| Crystal | Space group | Functional | Heat of formation [eV/atom] |
|---|---|---|---|
| MgPt2Sb | No. 225 | DFT (r2SCAN) | -0.50 |
| ErLuNi2I | No. 186 | DFT (r2SCAN) | -0.71 |
| LaCuS2 | P21/c | DFT (r2SCAN) | -1.69 |
| antiperovskite Mg3AsN | - | DFT (r2SCAN) | -0.89 |
| CsLiLu2O4 | No. 186 | DFT (r2SCAN) | -2.97 |
| LaAlN2 | No. 152 | r²SCAN+rVV10 | -1.65 |
| Sr4Ti3GeO12 | No. 229 | DFT (r2SCAN) | -3.21 |
| BaAg2SiSe4 | No. 121 | DFT (r2SCAN) | -0.93 |
| NbSBr | R3m | DFT (r2SCAN) | -1.25 |
| PbV2O7 | R-3 | r²SCAN+rVV10 | -2.04 |
| CeLu3N4 | No. 221 | DFT-PBE | -1.64 |
| Li2MgPt | No. 225 | DFT-PBE | -0.47 |
| Lu2MgTe4 | No. 227 | r²SCAN+rVV10 | -1.40 |
| GdCoGa5 | No. 123 | DFT (r2SCAN) | -0.44 |
| Cs3SbO4 | No. 11 | DFT (r2SCAN) | -1.71 |
| Cs3MgCl5 | I4/mcm | r²SCAN+rVV10 | -2.33 |